First-principles data

Crystal	Space group	System	Theory	Remark	Magnetization M [μB per atom]
MnFe7	Fm-3m	-	rVV10	-	2.55
ZrMn6GaSn5	P-6m2	-	HSE12s	-	1.83
GdY3Ti4O12	Pm	-	r2SCAN	not the ground state	0.55
Cr2AlInSe6	Cm	alternating spin-up and spin-down (001) planes	rev-vdW-DF2	-	0.00
Sc5Fe4Ga	P4/mmm	-	PBEsol	-	0.22
PuF3	P63/mmc	-	PBEsol+U+SOC	-	1.15
Cr3Ge	Fm-3m	ε_biax = +1% in the (111) plane	HSE06	-	0.50
FeIr3Ga2	P4/mmm	ε_biax = -1% in the (110) plane	PBEsol	-	0.66
Be5Fe	F-43m	under uniaxial strain of -1.5% in the [001] direction	optB88-vdW+SOC	-	0.22
CrAl2	Pnma	alternating spin-up and spin-down (010) planes	r2SCAN+SOC	-	0.00
cobalt monoboride	P-6m2	at the lattice parameters of RuB	SCAN	-	0.51
Fe2As2O7	P2_1/c	at the lattice parameters of Fe2P2O7	PBEsol	-	0.73
Sc2FeZn4Ge2	I4/mmm	alternating spin-up and spin-down (101) planes	HSE06	-	0.00
Ag5Mn2Sb	I4mm	-	PBEsol	-	0.00
MoFe2AuN	P4/mmm	-	LAK	doubtful	1.06
Cs2RbCrF6	Fm-3m	-	PBEsol+SOC	-	0.30